PBEsol run on BeGeN2 (I-42d) finished: K0 = 202 GPa
SevenNet-l3i5 (machine-learned potential) run on AgInZr (No. 194) finished: K0 = 104 GPa
PBEsol run on B₂GaN₂P (No. 119) finished: K0 = 214 GPa
PET-OMAD-S+D3(BJ) (machine-learned potential) run on As₃Cd₂CsMg₂ (No. 47) finished: K0 = 34 GPa
PET-OMat-S (machine-learned potential) run on AsBaLi₂P (No. 107) finished: K0 = 45 GPa
PET-OMat-S (machine-learned potential) run on MgPb2SSe2 (P3m1) finished: K0 = 50 GPa
PBEsol run on CdHg₂S₂Te₂Zn (No. 8) finished: K0 = 51 GPa
PBEsol run on AlAsSeZn (No. 160) finished: K0 = 68 GPa
PBEsol run on Pb₂STe₃Zn₂ (No. 6) finished: K0 = 40 GPa
PET-OMat-S (machine-learned potential) run on AlHfInZr (No. 99) finished: K0 = 97 GPa
HSE12s run on TaMo2N3 (R32) finished: K0 = 397 GPa
PET-OMAD-S (machine-learned potential) run on Cd₃Hg₂S₆Zn (No. 156) finished: K0 = 60 GPa
PBEsol run on YTl2BiS4 (P2/m) finished: K0 = 50 GPa
PET-OMAD-S (machine-learned potential) run on C₂HfTa₂ (No. 71) finished: K0 = 218 GPa
MACE-MPA-0 (machine-learned potential) run on LiAgB2Se4 (I-4) finished: K0 = 64 GPa
PBEsol run on Al₃Ru₄Sn (No. 229) finished: K0 = 219 GPa
HSE12 run on IrPd (No. 187) finished: K0 = 285 GPa
PBEsol run on Rb2CdZnP2 (P-6m2) finished: K0 = 36 GPa
PBEsol run on Al₃As₃GaP (No. 160) finished: K0 = 75 GPa
GFN1-xTB (tight binding) run on BeCl₄Cu₂ (No. 121) finished: K0 = 34 GPa
PBEsol run on CCo₆In₂N (No. 225) finished: K0 = 228 GPa
PET-OMAD-S (machine-learned potential) run on In2Ga4SbP5 (Cm) finished: K0 = 67 GPa
PBEsol run on Al₂NiRh (No. 8) finished: K0 = 180 GPa
PBEsol run on MgPd₂ (No. 227) finished: K0 = 132 GPa